First-principles data

| Formula | Space group | Theory | Result |
|---|---|---|---|
| BaGe7As6P6 | P-1, triclinic | r2SCAN | mean distance from As to its 3 nearest neighbours 2.421 Å |
| Al6B2N2AsP5 | P1, triclinic | r2SCAN | mean distance from As to its 3 nearest neighbours 2.290 Å |
| Sb4AsPTeS3 | Cm | HSE06+D3 | mean distance from As to its 3 nearest neighbours 2.569 Å; mean distance from P to its 3 nearest neighbours 2.510 Å |
| ordered Rb0.5Na0.5PbSb0.25As0.75 | Cm, monoclinic | PBEsol | mean distance from As to its 3 nearest neighbours 2.829 Å; mean distance from Sb to its 3 nearest neighbours 2.968 Å |
| GaB4As3PSb | P1, triclinic | HSE06 | mean distance from As to its 3 nearest neighbours 2.090 Å |
| Rb8Na4BiAs3 | Imm2, orthorhombic | PBEsol | mean distance from As to its 3 nearest neighbours 3.144 Å |
| ordered LaCuAs0.75P0.25 | Imm2, orthorhombic | r2SCAN | mean distance from As to its 3 nearest neighbours 2.396 Å |